Computed values

* Ba₂HfS₄ [I4/mmm, no. 139]: r2SCAN+rVV10 average on-site IFC (Ba) 56 N/m, average on-site IFC (Hf) 200 N/m, average on-site IFC (S) 104 N/m
* Y₂MgZrO₆ [P2₁/c, no. 14]: r2SCAN (remark: without LO-TO splitting) maximum zone-center phonon frequency (no LO-TO splitting) 684 cm-1
* CsVS₂ [C2/c, no. 15], at 600 kelvin: r2SCAN+rVV10 median heat-carrier speed in the least thermally conductive direction 1.3 km/s, median lifetime of heat-carrying phonons along the direction of lowest thermal conductivity 4.8 ps
* Bi₃TeS₂ [P3̄m1, no. 164]: r2SCAN+rVV10 ⟨ω_ph⟩ 111 cm-1, Debye temp. (from avg. phonon frequency) 212 K, largest phonon DOS gap 0 cm-1, zero-point energy (ZPE) 20.6 meV per atom, specific heat capacity at constant volume c_V (T = 298 K) 0.177 J/g·K